Calculated properties

- BaCaSi4 (space group P2/m, monoclinic), -1% uniaxial strain along [010]: PET-OMAD-S (machine-learned potential) E(ε) − E(0) 0.505 meV per atom, σ_uniaxial (tensile > 0) -0.755 GPa
- clinocervantite (diantimony tetroxide): DFT (PBEsol) Debye temperature from elastic constants 434.3 K
- NaCuAs (space group P63/mmc): DFT (PBE) heat of formation -0.22 eV atom⁻¹
- zirconium dioxide (space group Pbcn, orthorhombic): PW91 CBM effective mass 1.45 m_0
- orthorhombic zinc silicon nitride (space group Pna21, orthorhombic), at 20 GPa: HSE06@PBE computed smallest valence-to-conduction band gap at the same k-point 5.856 eV
- W2MoS9 (space group Cmmm): PET-MAD-S 1.6 (machine-learned potential) volume per atom 27.3 Å^3/atom
- Y2PtPdBi2 (space group R3m, rhombohedral): DFT (PBEsol) a-axis length 4.692 angstrom, lattice parameter c 22.95 angstrom, crystal density 10.22 g cm⁻³, mean nearest-neighbor separation 2.862 angstrom, minimum first-shell distance around Y 2.861 angstrom, maximum first-shell Y–neighbour separation r_max 2.878 angstrom
- HgCd3S3Se (space group P3m1, trigonal): PET-OMat-S (machine-learned potential) modulus of rigidity (Hill average) 16.90 GPa, Hill-averaged Young's modulus 45.56 GPa, elastic stiffness coefficient c11 73.56 GPa, elastic stiffness coefficient c12 41.56 GPa, elastic stiffness coefficient c13 34.43 GPa, elastic stiffness coefficient c33 82.08 GPa